First-principles data

At the r2SCAN+SOC level, tetragonal palladium silver silicide (Pd5AgSi) (P4/mmm, #123) shows a mean atomic volume of 15.4 Å3/atom.

According to PET-OMat-S (machine-learned potential), rhombohedral ordered Hg0.8Zn0.2Se (R3m, #160) has a Hill-averaged shear modulus G_H of 15.59 GPa, a polycrystalline Young's modulus (Hill) of 41.71 GPa, an elastic tensor component C11 of 67.49 GPa, an elastic tensor component C12 of 31.50 GPa, an elastic tensor component C13 of 28.45 GPa and an elastic tensor component C33 of 75.13 GPa.

According to PBEsol, Co6ZnGaPb4 (P6/mmm) has an incompressibility of 120 GPa.

At the vdW-DF-cx level, tetragonal TiTaCu intermetallic (P4/nmm, #129) (at a pressure of 9 GPa) shows a mean atomic volume of 14.5 Å3/atom.

According to PBEsol, tetragonal PtCaSiGe2 (I4mm, #107) ((110) biaxial strain, ε = -1.2%) has a mean atomic volume of 18.6 Å3/atom.

According to r2SCAN+D3(BJ), trigonal Sn3Ge4C (P3m1, #156) (at a pressure of 3 GPa) has a mean atomic volume of 22.8 Å3/atom.

At the PET-OMAD-S (machine-learned potential) level, cubic cesium sodium iridium chloride (Cs2NaIrCl6) (Fm-3m, #225) (uniaxial strain ∥ [110]: +1.6%) shows a mean atomic volume of 26.7 Å3/atom.

Measurements on Rh3Al (phase not stated) find a density of 10.089 g/cm³ (X-ray). According to r2SCAN, hexagonal Rh3Al intermetallic (P63/mmc, #194) has a density of 10.19 g/cm³, a mean nearest-neighbour (NN) spacing of 2.665 angstrom, a lattice parameter a of 5.399 angstrom, a lattice parameter c of 4.332 angstrom and an average Al-site bond length (12 nearest neighbors) of 2.682 angstrom.